{"formula": "Al(acac)I2 fragment (acac = acetylacetonate) on the Al/Rh-terminated RhAl(110) surface", "case": "acac: acetylacetonate", "xc": "rev-vdW-DF2", "remark": "this method missed its lab check; an adsorbate has partly split; some starts fell apart, so it may be short-lived", "energy of adsorption (negative = exothermic) [eV]": -3.10, "formation energy w.r.t. Al(s) + CH4(g) + H2O(g) + HI(g) + H2(g) [eV]": -1.68}
{"formula": "gas-phase electron-impact dissociative ionization WOS2 + e⁻ → O⁺ + WS2 + 2e⁻", "xc": "ωB97M-V//ωB97X-D3(BJ)", "remark": "not checked against measurements; a ground state's spin is unsure", "thermochemical threshold at 0 K [eV]": 20.15}
{"formula": "reaction SiI* + H* → HI* + Si* on Ru/Si-terminated CsCl-type RuSi(110)", "xc": "rev-vdW-DF2", "transition-state Si–I bond length for the bond being broken [angstrom]": 4.07, "iodine-hydrogen distance in the activated complex (bond being formed) [angstrom]": 1.67, "TS imaginary mode frequency with a frozen slab (absolute value) [1/cm]": 81, "q_ads(TS), net Bader charge [e]": 0.22, "E_ZPE(TS) − E_ZPE(IS) [eV]": -0.04}
{"formula": "Ti(CH3NCH2) on the Al-terminated (110) surface of Al3Ti", "xc": "RPBE//rev-vdW-DF2", "remark": "the same calculation in rev-vdW-DF2 missed its lab check", "formation energy relative to Ti(s), CH4(g), NH3(g) and H2(g) [eV]": 2.25}
{"formula": "OH-terminated amorphous Al2O3 (7.2 OH nm⁻²)", "case": "reaction MoCl5 → MoCl4* + Cl* at a full inhibitor layer of hexanethiol (bound by HexSH + OH* → C6H13S* + H2O; 4.5 per nm²), cell footprint 1.11 nm², gas pressure set to 10 Pa", "xc": "transition-state theory on optB88-vdW//r2SCAN+rVV10", "remark": "not checked against measurements; a higher saddle may lie on the way; a surface atom is drawn up, over an unknown barrier; an unconfirmed saddle; one patch of a glass that a learned potential made; the slab has a lower form; with estimated vibrations", "log10 of the first-order rate constant for reaction of the adsorbed species, in s⁻¹, at 400 °C": -3.2}
{"formula": "N at the coincidence-site interface formed by Ru(0001) and 3C-SiC(111) with Si termination", "case": "lowest-energy interstitial position, area per solute 0.76 nm², commensurate at 4:3 surface cells, twist angle of 30°, in-plane strains of 1.4% and 1.4% in SiC", "xc": "r²SCAN", "remark": "not checked against measurements; an idealized interface, with no sites tried inside the SiC", "solute segregation energy, referenced to an interstitial site in bulk Ru (negative values favour segregation) [eV]": -1.92}
{"formula": "initially bare MgO(100), after replacing 5.7 O per nm² by 2 Br each", "case": "reaction O(surface) + 2 HBr(g) → 2 Br(surface) + H2O(g), 1.41 nm² cell", "xc": "HSE06//r2SCAN+rVV10", "remark": "not checked against measurements; a rebuilt layer, which a real surface needn't reach", "average ΔE of reaction over the coverage range from zero to the present coverage [eV]": -0.71, "mean energy of reaction for raising the coverage from 2.8 per nm² to this value [eV]": -0.53}
{"formula": "the gas-phase ion-pair formation e⁻ + WF3Cl → WF3⁺ + Cl⁻ + e⁻", "xc": "PBE0-D3(BJ)//ωB97X-D3(BJ)", "remark": "not checked against measurements; a ground state's spin is unsure", "thermochemical threshold at 0 K [eV]": 8.71}
{"formula": "amorphous In-Ga-Zn oxide (In:Ga:Zn = 2:3:1)", "case": "O atom (bonded to 3 In; 3.10 Å from the defect) at interstitial H (charge -1; as H on metal; nearest metals Ga at 1.6 Å, In at 2.2 Å, Ga at 3.0 Å, Zn at 3.0 Å and Ga at 3.3 Å)", "xc": "r²SCAN", "remark": "not checked against measurements; a learned potential made the glass; usually not the lowest form at this charge; includes a lasting rearrangement of the glass; without the cell's charged background, about 0.2 eV higher per unit of positive charge; with the core hole its sign may differ", "O 1s XPS binding energy shift (initial-state approximation) referenced to the mean of all O sites in the defect-free film [eV]": -0.26, "initial-state O 1s core-level binding energy shift relative to the same atom in the defect-free structure [eV]": 0.13}
{"formula": "the gas-phase reaction Al(dmap)(CH3)2 → Al(CH3N(CH2)CH2CH(CH3)O)(CH3) + CH4", "case": "dmap: 1-dimethylamino-2-propoxide", "xc": "rev-vdW-DF2//PBE0-D3(BJ)", "remark": "not checked against measurements", "ΔH_r(T = 298 K) [kJ mol⁻¹]": 91.1}
{"formula": "monoclinic HfO2", "sg": "P21/c", "case": "Fe on Hf's site, net spin 5 μB at charge +1 and 4 μB at charge 0", "xc": "HSE06", "remark": "the spin is unsure; the host also self-traps holes; from an extrapolated curve; such barriers missed their lab check, and real ones can be far lower", "classical hole trapping barrier from configuration-coordinate potential energy curves, defect charge 0 before capture [eV]": 0.05, "Marcus barrier for valence-band hole capture by the 0 charge state [eV]": 0.06}
{"formula": "the reaction CH2NH* → CHNH* + H* on W(110)", "xc": "optB88-vdW//rev-vdW-DF2", "remark": "not checked against measurements", "reaction energy at infinite separation of the adsorbed species [eV]": -0.61}
{"formula": "gas-phase dissociation VEtCl3⁺ → VEtCl2⁺ + Cl", "xc": "ωB97M-V//ωB97X-D3(BJ)", "remark": "not checked against measurements", "D(0 K) [eV]": 2.80}
{"formula": "chlorine substituting for oxygen in amorphous indium gallium zinc oxide (In:Ga:Zn = 1:1:2)", "case": "average over sites", "xc": "DD-PBE0", "remark": "a learned potential made the glass; not checked against measurements", "O-vacancy filling reaction energy vs. ½Cl2 (q_empty = +2, q_filled = +1, E_F at CBM, favorable below zero) [eV]": -2.74}
{"formula": "wurtzite ZnO with Be on 25% of the cation sites", "case": "(0001) film at +1% biaxial strain, one quasi-random Zn36Be12O48 cell, single domain", "xc": "LDA", "remark": "not checked against measurements", "e33 piezoelectric coefficient [C m⁻²]": 1.33, "e31 piezoelectric coefficient [C m⁻²]": -0.53, "e15 piezoelectric coefficient [C m⁻²]": -0.41, "clamped-film piezoelectric coefficient e31,f [C m⁻²]": -1.15}
{"formula": "MoNBr adsorbed on Mo/N-terminated β-Mo2N(001)", "xc": "rev-vdW-DF2", "total net Bader charge summed over the adsorbate atoms [e]": -0.78, "ΔΦ upon adsorption (1 adsorbate per 1.08 nm²) [eV]": 0.36, "highest unscaled harmonic adsorbate frequency ω_max [1/cm]": 803}
{"formula": "β-Si3N4(0001) with 6.0 NH2 and 6.0 NH per nm²", "case": "band of the wag of NH2 bonded to Hf and Si (mixed with the Si-N stretch of NH2 bonded to Hf and Si; the lower in wavenumber of 2 such; one mode per cell) at the reacting site after the step N-H* + Hf(OMe)4 → N-Hf(OMe)3* + MeOH, 1.5 nm² cell", "xc": "r2SCAN+rVV10", "remark": "the product may have lower forms", "weight of the assigned motion in the band [%]": 55}
{"formula": "reduced-density amorphous InGaZnO4 (ρ = 4.75 g cm⁻³)", "case": "O atom (bonded to 4 In; 2.82 Å from the defect) at an O vacancy holding one H (charge +1; as H on metal; the missing O was bonded to 3 In; nearest metals In at 2.2 Å, In at 2.2 Å, In at 3.0 Å, Zn at 3.2 Å and In at 3.7 Å)", "xc": "r²SCAN", "remark": "such values missed their lab check; a learned potential made the glass", "¹⁷O QCC (C_Q) [MHz]": 2.00, "η (EFG)": 0.83}
{"formula": "H-saturated Ge(100)-2×1 (two H per dimer, one on each Ge)", "case": "band of the antisymmetric Hf-N stretch of N bonded to two C and Hf (mixed with the rock of CH3 bonded to N; 2 modes per cell) at the reacting site after the step Ge-H* + Hf(NMe2)4 → Ge-Hf(NMe2)3* + HNMe2, in-plane cell area of 1.3 nm²", "xc": "PBEsol", "remark": "not checked against measurements; the product may have lower forms; rough, from few k-points", "sum of the two in-plane components of the infrared intensity per cell [km/mol]": 83}
{"formula": "[Cu(C3H4N2)(H2O)5]²⁺ dissolved in water", "case": "octahedral, doublet, ligand bound by 1 ring N, protonated at ring N; ligand, in any protonation state: pyrazole", "xc": "B3LYP-D4/C-PCM with no outer waters", "maximum harmonic vibrational wavenumber [1/cm]": 3842}
{"formula": "Lu-doped wurtzite AlN with Lu on 16.7% of cation sites", "case": "film orientation (0001), +2% biaxial strain, single quasi-random Al40Lu8N48 supercell, mono-domain", "xc": "LDA", "remark": "not checked against measurements", "e33 piezoelectric coefficient [C m⁻²]": 2.57, "e31 piezoelectric coefficient [C m⁻²]": -0.70, "e15 piezoelectric coefficient [C m⁻²]": -0.21, "clamped-film piezoelectric coefficient e31,f [C m⁻²]": -2.05}
{"formula": "(In, Gd)-codoped w-AlN with In on 4.17% and Gd on 4.17% of cation sites", "case": "zero stress, one Al44In2Gd2N48 special quasirandom structure (SQS)", "xc": "r²SCAN", "v_L along c at constant D [km/s]": 9.94}
{"formula": "the reaction CH2CC* → CHCC* + H* on Ni(111)", "xc": "rev-vdW-DF2", "transition-state C–H bond length for the bond being broken [angstrom]": 1.66, "TS imaginary mode frequency with a frozen slab (absolute value) [1/cm]": 899, "q_ads(TS), net Bader charge [e]": -0.80, "E_ZPE(TS) − E_ZPE(IS) [eV]": -0.15}
{"formula": "interstitial H in amorphous In-Ga-Zn-O with an In:Ga:Zn atomic ratio of 2:1:1", "case": "average over sites", "xc": "DD-PBE0", "remark": "a learned potential made the glass; not checked against measurements; some of its traps are shallow in r2SCAN, and may ionise in a larger cell", "(+/−) CTL below the CBM [eV]": -0.42, "E_c − E(+1/-1), both charge states taken after any downhill hop [eV]": -0.44}